* AgCuGa$_2$Se$_4$ (space group I$\bar{4}$, No. 82): PBE calculated smallest direct gap 0.180 eV
* MgPbO$_2$, 2D sheet, -1.5% biaxial strain in its plane: PBE+D3 energy relative to the unstrained cell 4.891 meV/atom, mean in-plane stress, positive in tension -1.366 N/m
* Co$_3$Cu$_4$Al (space group P3m1, No. 156): EAM (force field) (remark: without LO-TO splitting) top optical phonon 303 cm⁻¹
* TiV (space group Pm$\bar{3}$m, No. 221): MS2 (remark: doubtful) volume 15.1 Å³ per atom
* SrHfSe$_3$ (strontium hafnium selenide) (space group Pm$\bar{3}$m, No. 221): LAK elastic constant C44 25.84 GPa, Poisson's ratio (Hill average) 0.295, longitudinal speed of sound in a polycrystal 4.336 km/s, transverse speed of sound in a polycrystal 2.338 km/s, elastic Debye temperature 253.8 K
* BaPbIrO4 (space group I4mm): PBEsol volume 14.5 Å³ per atom
* CsLaTe$_2$ (space group R$\bar{3}$m, No. 166): MACE-MPA-0+D3(BJ) (machine-learned potential) elastic constant C44 17.22 GPa, Poisson's ratio (Hill average) 0.262, longitudinal speed of sound in a polycrystal 3.037 km/s, transverse speed of sound in a polycrystal 1.726 km/s, elastic Debye temperature 163.6 K
* Zr$_3$GeO$_8$ (space group Pmmm, No. 47): mBJ mean electron mass 0.46 electron masses
* HfZrSi$_2$O$_8$ (space group I$\bar{4}$m2, No. 119), +1.5% biaxial strain in the (001) plane: LDA lowest optical phonon at the zone centre (negative if imaginary) 145.4 cm⁻¹
* SnSi2O6 (space group C2), -1.5% uniaxial strain along [100], other dimensions held: PBE0@PBE calculated band gap 5.86 eV
* La2RuAlO6 (space group R-3), -0.5% uniaxial strain along [0001]: PBEsol net moment 0.10 μB per atom
* ZrPt$_2$Se$_6$ (space group P$\bar{3}$m1, No. 164), +2% uniaxial strain along [1-100], other dimensions held: LDA calculated band gap 0.00 eV
* Sn$_5$SiGe$_6$ (space group P3m1, No. 156): PBEsol volume 27.3 Å³ per atom
* In$_3$AlN$_3$As (space group Pm, No. 6): vdW-DF2 (remark: doubtful: it includes the strain energy of another functional's geometry) energy of formation -0.10 eV per atom
* Pb$_2$SnSe$_3$ (space group P$\bar{3}$m1, No. 164), at 4 GPa: MACE-MPA-0 (machine-learned potential) (remark: without LO-TO splitting) top optical phonon 170 cm⁻¹
* Nd2ZnO4 (space group I4/mmm): SevenNet-0 (machine-learned potential) lowest optical phonon at the zone centre (negative if imaginary) 88.95 cm⁻¹